PbCl₂F (space group I4/mmm)
functional: PET-MAD-S 1.6 (machine-learned potential)
remark: doubtful: the cell and its end members may not have kept one structure
ΔE_mix vs. Fm3̄m PbF₃ and Fm3̄m PbCl₃: -2.611 meV per atom